DFT results

crystal & case & functional & result \\
\hline
monoclinic P21/c Hf$_{0.5}$Zr$_{0.5}$O$_{2}$ doped with 6.25% Ge on the cation sites & in-plane cell vectors of the polar phase's (001) plane scaled by +1% biaxial strain, own orientation of lowest energy, one special quasi-random Hf$_{15}$Zr$_{15}$Ge$_{2}$O$_{64}$ cell & r2SCAN+rVV10 & average Born effective charge of Ge 4.44 e; average Born effective charge of Hf 5.16 e; average Born effective charge of Zr 5.26 e; average Born effective charge of O -2.58 e \\
Ge-doped o-ZrO$_{2}$ (Pca2₁) at 12.5% of the cation sites, with the dopants layered in successive adjacent cation planes perpendicular to a & relaxed lattice, Zr$_{28}$Ge$_{4}$O$_{64}$ simulation cell & r2SCAN+rVV10 & average Born effective charge of Ge 4.28 e; average Born effective charge of Zr 5.36 e; average Born effective charge of O -2.61 e \\
polar orthorhombic (Pca21) ZrO2 with Ge on 6.25% of the cation sites & (111) film at -1% biaxial strain, one quasi-random Zr30Ge2O64 cell & r2SCAN+rVV10 & average Born effective charge of Ge 4.46 e; average Born effective charge of Zr 5.36 e; average Born effective charge of O -2.65 e \\